{"formula": "palladium vanadium sulfide Pd3V2S8", "sg": "P-3m1, No. 164", "case": "two-dimensional crystal, 1 ML", "xc": "r2SCAN+D3(BJ)", "formation energy per atom [eV per atom]": -0.63}
{"formula": "intermetallic Ca5Mg", "sg": "P-6m2, No. 187", "case": "(11-20) slab, d_slab = 5.7 Å", "xc": "DFT (PBEsol)", "calculated energy gap [eV]": 0.00}
{"formula": "intermetallic W2Ru3Ir3", "sg": "Pm, No. 6", "case": "neutral point defect V(Ir) (site 2 of 3), 32 atoms per supercell, pure elements as reference", "xc": "hybrid DFT (HSE06)", "remark": "doubtful: it includes the strain energy of another functional's geometry", "E_f [eV]": 4.37}
{"formula": "Ga2AsBi", "sg": "I-42d, No. 122", "xc": "DFT (r2SCAN)", "a [Å]": 6.019, "c [Å]": 11.92}
{"formula": "CdGa2Se2Te2", "sg": "P1", "xc": "DFT (r2SCAN)", "a [Å]": 5.988, "lattice constant b [Å]": 6.057, "c [Å]": 7.009}
{"formula": "tin telluride SnTe3", "sg": "P4/mmm, No. 123", "case": "(110) slab, d_slab = 12.6 Å", "xc": "DFT (PBEsol)", "calculated energy gap [eV]": 0.00}
{"formula": "HgSb2", "case": "(110) film, about 10 Å thick", "xc": "TM", "calculated energy gap [eV]": 0.00}
{"formula": "Ru2Cu7Al3", "sg": "P3m1", "xc": "DFT (r2SCAN)", "mean density of states in a window of roughly ±0.4 eV centred on EF [states/eV per atom]": 0.474}
{"formula": "intermetallic La2Pd4CuGa3", "sg": "P-4m2, No. 115", "case": "neutral point defect Ga(Pd) (site 2 of 3), 30 atoms per supercell, pure elements as reference", "xc": "hybrid DFT (HSE06)", "remark": "doubtful: it includes the strain energy of another functional's geometry", "E_f [eV]": 0.66}
{"formula": "ordered In0.75Ga0.25As0.75Sb0.25", "sg": "Pmm2, No. 25", "case": "neutral point defect As(Sb), cell size N_atoms = 32", "xc": "DFT (PBEsol)", "calculated ε(lowest unoccupied) − ε(highest occupied) [eV]": 0.000}
{"formula": "titanium zinc germanide Ti2ZnGe3", "sg": "Amm2, No. 38", "case": "(010) slab, d_slab = 5.5 Å", "xc": "hybrid DFT (HSE06)", "remark": "doubtful: the cells may differ in a second way, such as a distortion that only some of them made, so their differences needn't come from the stated change", "work function [eV]": 4.49}
{"formula": "zinc orthotitanate", "sg": "Fd-3m, No. 227", "case": "point defect Cd(Zn), 1-in-8 replacement", "measured": "undoped Zn2TiO4 (cubic inverse spinel, Fd-3m): optical gap = 3.44 eV (direct Tauc plot, phase assigned within multiphase powder, diffuse reflectance Tauc plot)", "xc": "HISS", "calculated largest energy gap near the Fermi level [eV]": 6.000, "calculated ε(lowest unoccupied) − ε(highest occupied) [eV]": 6.000}